Simulation summary

As measured, PbS (Fm-3m) has a smallest direct gap of 0.41 eV (rocksalt, 300 K, direct).
Q: What does GW (G0W0@PBE) give for galena (PbS) (Fm-3m, no. 225)?
A: The calculated lowest direct band-gap energy E_dir is 0.711 eV.

Task: estimate the r2SCAN result for tantalum niobium carbide (Ta6NbC7) (R-3m, no. 166) (pressure: 12 GPa).
Answer: average volume per atom 10.8 Å³ per atom